{"compound": "C₆H₈N₂O₂", "space_group": "P2₁/c", "system": "under 6 GPa", "method": "PET-OMat-S+D3(BJ) (machine-learned potential)", "lowest optical phonon at the zone centre (negative if imaginary) [cm⁻¹]": 95.70}
{"compound": "Ti8Fe6IrPt", "space_group": "I4/mmm", "system": "-3% biaxial strain in the (110) plane, other dimensions held", "method": "HSE12s", "calculated band gap [eV]": 0.00}
{"compound": "InAlSb₂", "space_group": "P3m1", "method": "LDA", "formation energy [eV/atom]": -0.13}
{"compound": "Ga₂Al₂N₃P", "space_group": "Cm", "method": "AM05", "density of states within about 0.2 eV of the Fermi level [states/eV per atom]": 0.030}
{"compound": "LaSiNbO6", "space_group": "P-31c", "method": "TM", "mean electron effective mass [m_e]": 1.38}
{"compound": "infinite-layer nickelate GdNiO₂", "method": "TASK", "density of states within about 0.2 eV of the Fermi level [states/eV per atom]": 0.113, "spin polarisation near the Fermi level [%]": 66.32, "largest spin moment on one atom [μB]": 6.756}
{"compound": "ZrNbC₂", "space_group": "P-6m2", "system": "under 5 GPa", "method": "PBEsol", "density of states within about 0.2 eV of the Fermi level [states/eV per atom]": 0.486, "mean Fermi velocity [10⁵ m/s]": 4.649}
{"compound": "Mg₂SeS", "space_group": "P-4m2", "system": "uniaxially strained by -3% along [100]", "method": "LDA", "remark": "doubtful", "hole mass (harmonic mean over directions) [m_e]": 0.816}
{"compound": "GeSb₂SeTe₃", "space_group": "Pm", "method": "rev-vdW-DF2", "lattice constant a [Å]": 7.285, "lattice constant b [Å]": 4.219, "lattice constant c [Å]": 13.85, "density [g/cm³]": 6.168, "mean distance to the nearest neighbour [Å]": 2.926, "β of the conventional cell [°]": 100.3}
{"compound": "Ti₄Ru₆Bi₂SbAs", "space_group": "Cm", "method": "r2SCAN", "volume [Å³/atom]": 16.9}
{"compound": "K₂TeBr₆", "space_group": "I4/m", "method": "PBEsol", "calculated smallest direct gap [eV]": 2.332}
{"compound": "NaScTi2O6", "space_group": "R3", "system": "on the lattice of NaScPb2O6", "method": "WC", "calculated band gap [eV]": 3.31}
{"compound": "W₂RhNi₈", "space_group": "C2/m", "method": "r2SCAN", "mean distance from the W site to its 12 nearest neighbours [Å]": 2.549}
{"compound": "La₃CrReO₉", "space_group": "P-1", "method": "PBE+U", "volume [Å³/atom]": 14.2}
{"compound": "TiNb3CN3", "space_group": "P3m1", "method": "HSE06", "calculated band gap [eV]": 0.00}
{"compound": "InGa₃PSb₃", "space_group": "Amm2", "system": "biaxially strained by -1.5% in the (100) plane", "method": "r2SCAN", "median energy of the optical transitions [eV]": 3.559, "energy relative to the unstrained cell [meV/atom]": 5.029, "mean in-plane stress, positive in tension [GPa]": -1.885}